Calculated properties

With r²SCAN+rVV10, we obtain for a sheet of HfSn3S8 (P-3m1) (3 layers) an electron affinity of 5.8 eV. With PBE, we obtain for the (010) Al2GaP2As surface (Imm2) (17.6 Å film) an electron affinity of 4.3 eV. With LDA, we obtain for a sheet of Sn2MgO3 (Cmme) (1 layer) an electron affinity of 2.6 eV. With PBEsol, we obtain for the (010) ordered In0.8Al0.2As surface (Cm) (8.6 Å film) an electron affinity of 4.1 eV.